Calculated properties

MVS run on InCdPSe (space group R3m), -3% uniaxial strain along [0001] finished: calculated min. direct gap = 1.694 eV
rev-vdW-DF2 run on Sc4PAsBi2 (space group P2/m) finished: density of electronic states g(E) within roughly 0.2 eV on either side of the Fermi level = 0.335 states/eV per atom
r2SCAN run on Cd2CaGeSi (space group I4mm), on the lattice of CaAg2GeSi finished: average nearest-neighbor distance = 2.603 angstrom, mean bond length between the Cd site and its 4 nearest neighbours = 2.636 angstrom
AM05 run on Rb2PdCl4 (space group P4/mmm) (remark: doubtful) finished: conduction-band effective mass = 1.71 mₑ
PBEsol run on ordered Ga0.8Al0.2As (space group Imm2) finished: vL (polycrystal) = 5.039 km/s, transverse wave speed cT in a polycrystalline solid = 2.918 km/s, elastic Debye temperature θD = 340.5 K
PET-OMat-S (machine-learned potential) run on AlCuAg (space group Cc) finished: bulk modulus = 110 GPa
MACE-MPA-0 (machine-learned potential) run on Ga3NiLa (space group I4mm) finished: mean atomic volume = 19.5 Å3/atom
r2SCAN run on ordered Fe2Sb0.25As0.75 (space group I4mm) finished: density of electronic states g(E) within roughly 0.4 eV on either side of the Fermi level = 0.521 states/eV per atom, spin polarisation near the Fermi level = -30.99 %, ω_max(Γ) of the simulation cell = 307.9 cm⁻¹, largest single-site spin moment (m_max) = 3.026 Bohr magnetons, ΔE_mix vs. P4/nmm Fe2As and P4/nmm Fe2Sb = 23.72 meV atom⁻¹